Formula; System; Functional; Mo 4d share of the extra electron's orbital in the relaxed anion [%]; N 2p share of the extra electron's orbital in the relaxed anion [%]; C 2p share of the extra electron's orbital in the relaxed anion [%]; Mo 5s share of the extra electron's orbital in the relaxed anion [%]; Root-mean-square radius of the extra electron's orbital in the relaxed anion [Å]
gaseous MoCl(NCMe)2; name: bis(acetonitrile)chloromolybdenum; ωB97M-V//ωB97X-D3(BJ); 74; 7; 6; 6; 1.6